CH3C(O)2CC(CH2)O* fragmentation step giving CH3C(O)O* + CH2C(C)O* on an Rh(211) slab by r²SCAN+rVV10//rev-vdW-DF2 (remark: not checked against measurements; the slab's lower magnetic state isn't used) → ΔE_rxn (species adsorbed separately) -1.38 eV